Computed values

a mean-field microkinetic model on r2SCAN+rVV10//rev-vdW-DF2 (worse than guessing on published processes) run on thermal ALD cycle Ir(CH2CHCH2)3 / purge / N2H4 / purge for Ir on Ir(100), doses: 10 Pa for 2 s then 100 Pa for 10 s, with 5 s purges (remark: this model missed its lab check; the model has no sink for the precursor's carbon, so any that stays limits growth; saturation is unsure, as dense layers rebuild the surface) finished: ALD window lower temperature limit, 50–400 °C scan = 375 °C
a mean-field microkinetic model on RPBE//rev-vdW-DF2 (worse than guessing on published processes) run on plasma-free ALD of Rh metal on Rh(100) by successive pulses of Rh(CH2CHCH2)(CO)2, O3 and H2, doses: 10 Pa for 2 s then 100 Pa for 10 s then 100 Pa for 10 s, with 5 s purges (remark: this model missed its lab check; the model has no sink for the precursor's carbon, so any that stays limits growth; saturation is unsure, as dense layers rebuild the surface) finished: ALD window lower temperature limit, 50–400 °C scan = 75 °C